First-principles data

At the HSE level, the (10-10) surface of hexagonal LiCl (lithium chloride) (P6$_3$/mmc) (12.3 Å film) shows an ionization potential of 8.49 eV.